DFT results

We ran r2SCAN molecular dynamics on the recoil ejection of TiCl from the surface of initially clean TiN(100) surface with Cl added to a coverage of 1.4 × 10¹⁴ cm⁻² (single 8.739 eV recoil event, entire TiCl fragment knocked perpendicularly away from the surface, initially held by 5 Ti–N bonds with its Ti atom 2.35 Å lower than the highest atom, lateral cell area 0.71 nm², 0 K) and found that its net rise of the TiCl over the first 153.86 fs is 3.53 Å and its net rise of the TiCl over the first 201.58 fs is 4.00 Å.